Computed values

Crystal & Symmetry & System & Theory & Calculated smallest valence-to-conduction band gap at the same k-point [eV] \\
\hline
ordered Sr0.5Ca0.5PbTe0.5S1.5 & Pm & in the SrCaSn2TeS3 lattice & DFT-LDA & 1.478 \\
Ba2TlTaO6 & Fm-3m & - & HSE06 hybrid DFT & 4.286 \\